First-principles data

crystal	space group	method	shear modulus [GPa]	Young's modulus [GPa]	Poisson ratio	density [g/cm³]	hydrostatic bulk modulus [GPa]	universal anisotropy index
cubic Fe5Hf	F-43m, no. 216	DFT (r2SCAN)	93.5	236	0.26	9.50	166	0.07
Hf2FeIn	P4/mmm	DFT (r2SCAN)	48.1	127	0.32	11.6	120	0.56
LiMgPdSn	F-43m	DFT (r2SCAN)	40.8	105	0.29	6.32	82.8	2.4
hexagonal Al3La3NiSi2	P-62m, no. 189	DFT (r2SCAN)	36.9	95.2	0.29	5.19	74.1	2.5
tetragonal BiPd2Ti	P4/mmm, no. 123	DFT (r2SCAN)	27.1	75.6	0.39	10.6	111	2.3
orthorhombic B4Ca2Co3Rh2	Fmmm, no. 69	DFT (r2SCAN)	105	262	0.24	6.37	165	0.16
triclinic AuO3Se	P-1, no. 2	r2SCAN+rVV10	12.4	32.0	0.29	6.65	23.5	4.9
rhombohedral GaMg2Pt3	R-3m, no. 166	DFT (r2SCAN)	68.2	178	0.31	11.7	154	0.91